Calculated properties

hexagonal lutetium tantalum nitride LuTaN2 [#194] by DFT-PBEsol -> volume per atom 11.4 Å³ per atom